Pmc21 MgZnO2 doped with 1.3×10^21 cm^-3 Nb on Zn sites (6.25% substitution), ordered alloy supercell, periodic charge-neutral doping, pristine r2SCAN lattice constants, SOC not included; TASK on r²SCAN geometries (remark: not checked against measurements); E_F − E_C (rigid-band approximation, undoped host at the same electron concentration): 1.021 eV; DOS(E_F) of the pristine host under equivalent rigid-band electron doping: 2.3e+21 per eV per cm³
heavily As-doped Si3Ge (P-4m2) with 0.521% substitution on the Si sublattice (1.9×10²⁰ cm⁻³), chemically ordered alloy, neutral supercell dopants, site coordinated by 2 Si + 2 Ge, host r2SCAN lattice constants, mm2 site symmetry, SOC neglected; TASK on r²SCAN geometries (remark: not checked against measurements; another form is close in energy, and other methods may prefer it); E_F − E_C (rigid-band approximation, undoped host at the same electron concentration): 0.267 eV; DOS(E_F) of the pristine host under equivalent rigid-band electron doping: 1.8e+21 per eV per cm³
rutile GeO2 (P42/mnm) with W on 2.08% of the Ge sites (7.5×10²⁰ cm⁻³), periodic array of neutral dopants, at the undoped r2SCAN lattice, site symmetry mmm, no spin-orbit coupling; r²SCAN (remark: not checked against measurements; another form is close in energy, and other methods may prefer it; dopant states pin the Fermi level, so the carrier count is an estimate); E_F − E_C (rigid-band approximation, undoped host at the same electron concentration): 0.246 eV; DOS(E_F) of the pristine host under equivalent rigid-band electron doping: 5.3e+20 per eV per cm³
cubic BN (F-43m) with O on 3.12% of the N sites (2.7×10²¹ cm⁻³), periodic array of neutral dopants, at the undoped r2SCAN lattice, no spin-orbit coupling; r²SCAN (remark: not checked against measurements); E_F − E_C (rigid-band approximation, undoped host at the same electron concentration): 0.741 eV; DOS(E_F) of the pristine host under equivalent rigid-band electron doping: 5.8e+21 per eV per cm³